DFT results

Within GGA-PBEsol, Rh(111) under 3% of biaxial compression is found to have a WF of 5.37 eV.